DFT results

Within LAK on r2SCAN geometries, an In atom (bonded to 5 O; to 6 O without the defect; 3.94 Å from the defect) at interstitial H (charge -1; as a hydroxyl; nearest metals In at 2.4 Å, In at 2.6 Å, Zn at 2.7 Å, Zn at 2.7 Å and In at 2.8 Å) in a-InZnO (In:Zn = 2:1) (remark: such values missed their lab check, which had only other elements; a learned potential made the glass; it may ionize in a larger cell; metals trap two of the electrons, and in HSE06 such forms are almost never as stable as charge +1) is found to have a ¹¹⁵In quadrupolar coupling constant C_Q of 264 MHz. Within HSE06 on r2SCAN geometries, an In atom (bonded to 5 O and 1 H; to 6 O without the defect; 2.21 Å from the defect) at an O vacancy holding one H (charge +1; as H on metal; the missing O was bonded to 2 In and 2 Ga; nearest metals Ga at 1.8 Å, In at 2.2 Å, Ga at 2.3 Å, In at 2.4 Å and Ga at 3.4 Å) in a-InGaO (In:Ga = 2:1) (remark: such values missed their lab check, which had only other elements; a learned potential made the glass; the structure isn't a minimum in HSE06) is found to have a ¹¹⁵In quadrupolar coupling constant C_Q of -196 MHz.